| Compound | Case | Functional | Remark | Segregation energy from the film's middle (negative if favorable) [eV per Ge] |
|---|---|---|---|---|
| a free-standing (111) film of 6 cation layers cut from polar orthorhombic (Pca21) ZrO2 | polar axis c, with 1 × (OH⁻ added on the positive face and H⁺ added on the negative face), doped with 1 Ge for Zr per 46 Å² cell, dopants in the outermost cation layer at the polarization's positive face | PBEsol on r2SCAN+rVV10 geometries | the same calculation in r2SCAN+rVV10 missed its lab check | -0.626 |